First-principles data

According to r2SCAN-D4//ωB97X-D3(BJ), the gas-phase protolysis Ru(CH2CHCH2)2(cod) + CH3OH → Ru(CH2CHCH2)(CH3O)(cod) + CH3CHCH2 (cod: 1,5-cyclooctadiene) (remark: the same calculation in ωB97M-V missed its lab check on transition metals' reaction enthalpies) has a reaction enthalpy ΔH_r (298 K) of 44.8 kJ mol⁻¹.

According to CCSD(T)//ωB97X-D3(BJ), the ligand redistribution GaH2(CH3)(g) + BH3(g) → GaH3(g) + BH2CH3(g) (remark: not checked against measurements) has a reaction enthalpy ΔH_r (298 K) of -16.3 kJ mol⁻¹.

At the r2SCAN-D4//ωB97X-D3(BJ) level, the gas-phase protolysis Ti(CH3)2Cp2 + HCOOH → Ti(HCOO)(CH3)Cp2 + CH4 (remark: the same calculation in ωB97M-V missed its lab check on transition metals' reaction enthalpies) shows a reaction enthalpy ΔH_r (298 K) of -174.7 kJ mol⁻¹.

At the ωB97M-V//ωB97X-D3(BJ) level, the gas-phase abstraction SiH3N(CH3)2 + NH2 → SiH3N(CH2)(CH3) + NH3 shows a reaction enthalpy ΔH_r (298 K) of -65.8 kJ mol⁻¹, a free enthalpy of reaction Δ_rG at 100 °C and 1 bar of -69.4 kJ mol⁻¹, a free enthalpy of reaction Δ_rG at 200 °C and 1 bar of -70.5 kJ mol⁻¹, a free enthalpy of reaction Δ_rG at 300 °C and 1 bar of -71.7 kJ mol⁻¹ and a free enthalpy of reaction Δ_rG at 400 °C and 1 bar of -72.9 kJ mol⁻¹.

According to PBE0-D3(BJ)//ωB97X-D3(BJ), the ligand redistribution HfH3(CH3O)(g) + AlH3(g) → HfH4(g) + AlH2(CH3O)(g) (remark: not checked against measurements) has a reaction enthalpy ΔH_r (298 K) of 88.2 kJ mol⁻¹.

At the r2SCAN-D4//ωB97X-D3(BJ) level, the protolytic ligand exchange Al(N(CH3)2)3 + PH3 → Al(N(CH3)2)2(PH2) + HN(CH3)2 in the gas phase shows a reaction enthalpy ΔH_r (298 K) of 34.9 kJ mol⁻¹.

According to r2SCAN-D4//ωB97X-D3(BJ), the gas-phase proton-transfer reaction Nb(CH3O)5 + N2H4 → Nb(NH2NH)(CH3O)4 + CH3OH (remark: the same calculation in ωB97M-V missed its lab check on transition metals' reaction enthalpies) has a reaction enthalpy ΔH_r (298 K) of 27.4 kJ mol⁻¹.

At the CCSD(T)//ωB97X-D3(BJ) level, WOF4 + SiH2Cl2 → WO(SiHCl2)F3 + HF (silylation, gas phase) (remark: not checked against measurements) shows a reaction enthalpy ΔH_r (298 K) of 127.5 kJ mol⁻¹.

According to CCSD(T)//ωB97X-D3(BJ), the ligand redistribution HfI4(g) + BCl3(g) → HfClI3(g) + BCl2I(g) (remark: not checked against measurements) has a reaction enthalpy ΔH_r (298 K) of 13.6 kJ mol⁻¹.

According to ωB97M-V//ωB97X-D3(BJ), the ligand redistribution Ga(C2H5)2(CH3)(g) + Al(CH3)3(g) → Ga(C2H5)(CH3)2(g) + Al(C2H5)(CH3)2(g) (remark: not checked against measurements) has a reaction enthalpy ΔH_r (298 K) of 2.7 kJ mol⁻¹, a free enthalpy of reaction Δ_rG at 100 °C and 1 bar of -3.9 kJ mol⁻¹, a free enthalpy of reaction Δ_rG at 200 °C and 1 bar of -5.7 kJ mol⁻¹, a free enthalpy of reaction Δ_rG at 300 °C and 1 bar of -7.5 kJ mol⁻¹ and a free enthalpy of reaction Δ_rG at 400 °C and 1 bar of -9.4 kJ mol⁻¹.

At the CCSD(T)//ωB97X-D3(BJ) level, the ligand redistribution RhCl(PF3)2(g) + SiH2I2(g) → RhI(PF3)2(g) + SiH2ClI(g) (remark: not checked against measurements) shows a reaction enthalpy ΔH_r (298 K) of -49.8 kJ mol⁻¹.

According to ωB97M-V//ωB97X-D3(BJ), the gas-phase reaction of IrH(PF3)3 with N2H4 giving the oxidative-addition product IrH(NH2)2(PF3)3 (remark: this method missed its lab check on transition metals' reaction enthalpies; a species has a lower, rearranged form; strong spin-orbit coupling is left out; a species is a high-lying triplet, not what would really form) has a reaction enthalpy ΔH_r (298 K) of 99.3 kJ mol⁻¹, a free enthalpy of reaction Δ_rG at 100 °C and 1 bar of 149.9 kJ mol⁻¹, a free enthalpy of reaction Δ_rG at 200 °C and 1 bar of 164.4 kJ mol⁻¹, a free enthalpy of reaction Δ_rG at 300 °C and 1 bar of 178.7 kJ mol⁻¹ and a free enthalpy of reaction Δ_rG at 400 °C and 1 bar of 192.8 kJ mol⁻¹.

According to CCSD(T)//ωB97X-D3(BJ), the gas-phase proton-transfer reaction WH2Br3 + H2 → WH3Br2 + HBr (remark: the same calculation in ωB97M-V missed its lab check on transition metals' reaction enthalpies; strong spin-orbit coupling is left out) has a reaction enthalpy ΔH_r (298 K) of 106.6 kJ mol⁻¹.

According to ωB97M-V//ωB97X-D3(BJ), the gas-phase oxidative addition Cu(hfac) + N2H4 → Cu(hfac)(NH2)2 (hfac: hexafluoroacetylacetonate) (remark: this method missed its lab check on transition metals' reaction enthalpies) has a reaction enthalpy ΔH_r (298 K) of -5.7 kJ mol⁻¹, a free enthalpy of reaction Δ_rG at 100 °C and 1 bar of 58.2 kJ mol⁻¹, a free enthalpy of reaction Δ_rG at 200 °C and 1 bar of 75.3 kJ mol⁻¹, a free enthalpy of reaction Δ_rG at 300 °C and 1 bar of 92.1 kJ mol⁻¹ and a free enthalpy of reaction Δ_rG at 400 °C and 1 bar of 108.6 kJ mol⁻¹.

At the PW6B95-D3(BJ)//ωB97X-D3(BJ) level, the gas-phase reaction Ti(N(CH3)2)4 + HI → Ti(N(CH3)2)3I + HN(CH3)2 (remark: the same calculation in ωB97M-V missed its lab check on transition metals' reaction enthalpies) shows a reaction enthalpy ΔH_r (298 K) of -110.0 kJ mol⁻¹.

At the ωB97M-V//ωB97X-D3(BJ) level, the gas-phase oxidative addition Ru(PF3)4 + CH4 → RuH(CH3)(PF3)4 (remark: this method missed its lab check on transition metals' reaction enthalpies) shows a reaction enthalpy ΔH_r (298 K) of -82.9 kJ mol⁻¹, a free enthalpy of reaction Δ_rG at 100 °C and 1 bar of -24.7 kJ mol⁻¹, a free enthalpy of reaction Δ_rG at 200 °C and 1 bar of -9.3 kJ mol⁻¹, a free enthalpy of reaction Δ_rG at 300 °C and 1 bar of 5.8 kJ mol⁻¹ and a free enthalpy of reaction Δ_rG at 400 °C and 1 bar of 20.7 kJ mol⁻¹.